First-principles data

1. bixbyite diindium trioxide, point defect S_O, net spin 0 μB at charge +4 and 1 μB at charge +3, in a metastable form at charge +4: HSE06 hybrid DFT (remark: the same atoms are lower as another defect; one charge is never the lowest (negative U)) mass-weighted displacement ΔQ between the charge states (+4/+3) 7.59 amu^½ Å, largest displacement of an atom between the charge states (+4/+3) 0.84 Å
2. monoclinic HfO2 in P21/c, Ni on Hf's site, net spin 1 μB at charge +1 and 2 μB at charge 0: r2SCAN meta-GGA (remark: the same atoms are lower as another defect; the spin is unsure) mass-weighted displacement ΔQ between the charge states (+1/0) 1.94 amu^½ Å, largest displacement of an atom between the charge states (+1/0) 0.19 Å
3. diamond cubic elemental silicon, point defect Tcᵢ, net spin 0 μB at charge +1 and 1 μB at charge 0: HISS mass-weighted displacement ΔQ between the charge states (+1/0) 0.41 amu^½ Å, largest displacement of an atom between the charge states (+1/0) 0.01 Å
4. monoclinic zirconium(IV) oxide, point defect Co_Zr, net spin 4 μB at charge -1 and 3 μB at charge -2: DD-r²SCAN mass-weighted displacement ΔQ between the charge states (-1/-2) 1.99 amu^½ Å, largest displacement of an atom between the charge states (-1/-2) 0.19 Å
5. wurtzite aluminium nitride, point defect Ge_N, net spin 3 μB at charge +2 and 2 μB at charge +1: DD-r²SCAN mass-weighted displacement ΔQ between the charge states (+2/+1) 1.77 amu^½ Å, largest displacement of an atom between the charge states (+2/+1) 0.15 Å
6. 4H-carborundum, point defect Cd_Si, on the hexagonal site of Si, net spin 3 μB at charge +1 and 2 μB at charge 0: HSE06 hybrid DFT mass-weighted displacement ΔQ between the charge states (+1/0) 0.81 amu^½ Å, largest displacement of an atom between the charge states (+1/0) 0.05 Å
7. cubic yttrium sesquioxide in Ia-3, cubic, point defect V_O, net spin 0 μB at charge +2 and 1 μB at charge +1: HISS mass-weighted displacement ΔQ between the charge states (+2/+1) 2.59 amu^½ Å, largest displacement of an atom between the charge states (+2/+1) 0.15 Å
8. argutite (germanium(IV) oxide), point defect Ti_Ge, net spin 0 μB at charge 0 and 1 μB at charge -1: DD-r²SCAN mass-weighted displacement ΔQ between the charge states (0/-1) 0.98 amu^½ Å, largest displacement of an atom between the charge states (0/-1) 0.07 Å
9. rock salt magnesium monoxide, point defect S_O, net spin 0 μB at charge +2 and 1 μB at charge +1: r2SCAN meta-GGA (remark: the spin is unsure; one charge would lose its carrier to a band) mass-weighted displacement ΔQ between the charge states (+2/+1) 4.82 amu^½ Å, largest displacement of an atom between the charge states (+2/+1) 0.83 Å
10. α-quartz SiO2 in P3221, Mg on Si's site, net spin 0 μB at charge 0 and 1 μB at charge -1: HISS (remark: it has rearranged away from the named sites) mass-weighted displacement ΔQ between the charge states (0/-1) 13.65 amu^½ Å, largest displacement of an atom between the charge states (0/-1) 1.43 Å
11. β-trisilicon tetranitride in P6₃/m, hexagonal, point defect Ta_Si, net spin 0 μB at charge +1 and 1 μB at charge 0: HSE06 hybrid DFT mass-weighted displacement ΔQ between the charge states (+1/0) 1.86 amu^½ Å, largest displacement of an atom between the charge states (+1/0) 0.12 Å
12. β-Ga2O3 in C2/m, W on Ga's site, on the Ga site with 6 O neighbours at a mean 2.00 Å, net spin 0 μB at charge +3 and 1 μB at charge +2: DD-r²SCAN mass-weighted displacement ΔQ between the charge states (+3/+2) 2.29 amu^½ Å, largest displacement of an atom between the charge states (+3/+2) 0.13 Å
13. indium gallium zinc oxide in P2/m, monoclinic, (Mg_Zn + V_O) complex, with its cations ordered, on the O site with 3 In + 1 Zn neighbours at a mean 2.12 Å, net spin 0 μB at charge +2 and 1 μB at charge +1: HSE06 hybrid DFT (remark: one charge is never the lowest (negative U); the pair isn't bound at some charges) mass-weighted displacement ΔQ between the charge states (+2/+1) 4.92 amu^½ Å, largest displacement of an atom between the charge states (+2/+1) 0.37 Å
14. a-HfO₂/a-Al₂O₃ interface with a nearby oxygen vacancy, 0.5 Å into the amorphous HfO2 from interface 2, at a site bonded to 1 Al + 3 Hf: HSE06 hybrid DFT (remark: one site in one model; not converged with the cell's size; this method missed its lab check; includes rebonding) mass-weighted displacement ΔQ between the charge states (0/-2) 21.2 amu^½ Å
15. hexagonal gallium mononitride, point defect Ir_Ga, net spin 0 μB at charge +2 and 1 μB at charge +1: HISS mass-weighted displacement ΔQ between the charge states (+2/+1) 1.63 amu^½ Å, largest displacement of an atom between the charge states (+2/+1) 0.13 Å
16. H interstitial near the amorphous Hf₀.₅Zr₀.₅O₂/amorphous SiO₂ interface, 1.3 Å into the amorphous SiO2 from interface 1, bonded to 1 O at charge +1, bonded to 1 Si at charge -1: HSE06 hybrid DFT (remark: one site in one model; a metastable level; the H stays a proton, with its electrons on the stack's own atoms; its depth differs with its charge; this method missed its lab check; includes rebonding) mass-weighted displacement ΔQ between the charge states (0/-1) 5.3 amu^½ Å
17. H interstitial near the amorphous Al₂O₃/amorphous SiO₂ interface, 3.6 Å into the amorphous SiO2 from interface 2, bonded to 1 O at charge +1, bonded to 1 Si at charge -1: HSE06 hybrid DFT (remark: one site in one model; this method missed its lab check; includes rebonding) mass-weighted displacement ΔQ between the charge states (+1/-1) 8.3 amu^½ Å
18. interstitial H near the interface of pseudomorphic Si0.5Ge0.5 on Si(001), 7.4 Å into the Si0.5Ge0.5 from interface 1, bonded to 1 Ge + 1 Si at charge +1, bonded to 1 Si at charge -1: HSE06 hybrid DFT (remark: one site in one model; this method missed its lab check; includes rebonding) mass-weighted displacement ΔQ between the charge states (+1/-1) 6.4 amu^½ Å
19. zinc blende gallium monoarsenide in F-43m, cubic, point defect Irᵢ, net spin 2 μB at charge +1 and 1 μB at charge 0, in a metastable form at charge +1: DD-r²SCAN (remark: the spin is unsure) mass-weighted displacement ΔQ between the charge states (+1/0) 5.31 amu^½ Å, largest displacement of an atom between the charge states (+1/0) 0.32 Å
20. zinc blende SiGe in F-43m, cubic, point defect S_Si, an ordered alloy, net spin 0 μB at charge +2 and 1 μB at charge +1: HISS mass-weighted displacement ΔQ between the charge states (+2/+1) 0.60 amu^½ Å, largest displacement of an atom between the charge states (+2/+1) 0.02 Å
21. diamond-cubic germanium in Fd-3m, cubic, (Sn_Ge + Hᵢ) complex, net spin 1 μB at charge 0 and 0 μB at charge -1: HSE06 hybrid DFT (remark: one charge is never the lowest (negative U)) mass-weighted displacement ΔQ between the charge states (0/-1) 2.42 amu^½ Å, largest displacement of an atom between the charge states (0/-1) 0.14 Å
22. interstitial H near the interfaces of the Si(001)/SiO₂/Hf₀.₅Zr₀.₅O₂ stack, 0.3 Å into the amorphous SiO2 from interface 4, the lower (001) face of Si against SiO2, bonded to 1 O at charge +1, bonded to 1 Si at charge -1: HSE06 hybrid DFT (remark: one site in one model; one charge is only metastable; this method missed its lab check; includes rebonding) mass-weighted displacement ΔQ between the charge states (+1/0) 6.8 amu^½ Å
23. α-Al2O3 in R-3c, Fe on Al's site, net spin 5 μB at charge 0 and 4 μB at charge -1: r2SCAN meta-GGA mass-weighted displacement ΔQ between the charge states (0/-1) 1.02 amu^½ Å, largest displacement of an atom between the charge states (0/-1) 0.09 Å
24. wurtzite zinc monoxide in P6₃mc, hexagonal, (V_O + V_O) complex, net spin 0 μB at charge +2 and 1 μB at charge +1: HSE06 hybrid DFT (remark: one charge is never the lowest (negative U)) mass-weighted displacement ΔQ between the charge states (+2/+1) 6.19 amu^½ Å, largest displacement of an atom between the charge states (+2/+1) 0.44 Å